DFT results

## O/Ru(10$\bar{1}$1) adlayer, oxygen coverage 15.1 nm⁻²
r²SCAN+rVV10 on rescaled rev-vdW-DF2 geometries results
remark: the same calculation in rev-vdW-DF2 missed its lab check on pure metals
E$_{ads}$ per O atom vs. gas-phase H$_2$O − H$_2$, negative when exothermic: 0.31 eV